Computed values

DFT (LDA) run on CoPS₃ (cobalt thiophosphate) (No. 12), 2D form, 1 layer thick finished: work function = 5.04 eV
HISS run on Ag1 Cu8 Pt3, film, in (001) orientation,, film thickness ~13 Å, {111}-oriented with respect to the parent cubic axes, Ni in place of the outermost Cu (remark: doubtful: the cells may differ in a second way, such as a distortion that only some of them made, so their differences needn't come from the stated change) finished: work function = 4.64 eV
DFT-PBEsol run on Fe5Ni6Cu (Cmmm), (010) surface, 10.5 Å film finished: work function = 4.79 eV
DFT (LDA) run on rock-salt gallium monotelluride (No. 225), (001)-oriented surface, film thickness 17.4 Å finished: work function = 4.76 eV
HSE03+SOC run on Mg1 Pd2 Sb1 (No. 225), (110)-oriented surface, film thickness 11.4 Å finished: work function = 4.31 eV
MS1 run on Ni1 Si1 Zr1 (No. 44), (100)-oriented surface, film thickness 9.8 Å finished: work function = 4.16 eV
r2SCAN+SOC run on Ga1 Pd2 Sr1 (No. 194), (101̄0)-oriented surface, film thickness 7.5 Å finished: work function = 3.24 eV
HISS run on Al1 Ir1 Li1 Ta1 (No. 216), (110)-oriented surface, film thickness 6.5 Å finished: work function = 3.94 eV
DFT (LDA) run on Ag4SnSe5, (001) film, about 8 Å thick, with Ti for the outermost Sn finished: work function = 5.88 eV
hybrid DFT (HSE06) run on Zr4TiIn3 (I4/mmm), (100) surface, 10.8 Å film finished: work function = 3.83 eV
DFT (LDA) run on IrCoCuAl, (110) film, about 8 Å thick finished: work function = 5.09 eV
DFT (r2SCAN) run on Ca6AuSb2, (10-10) film, about 14 Å thick (on the ordered crystal's own axes) finished: work function = 2.70 eV
DFT-PBEsol run on Co2 Y2 Zn1 (No. 71), (100)-oriented surface, film thickness 6.1 Å finished: work function = 3.62 eV
hybrid DFT (HSE06) run on BaCaZn, (110) film, about 11 Å thick, with Sr for the outermost Ba finished: work function = 2.81 eV
hybrid DFT (HSE06) run on La2NiCuGe2 (P-6m2), (11-20) surface, 6.2 Å film finished: work function = 3.47 eV
hybrid DFT (HSE06) run on Mo2 Se4 Te2 Zr1, 2D form (remark: doubtful) finished: work function = 4.87 eV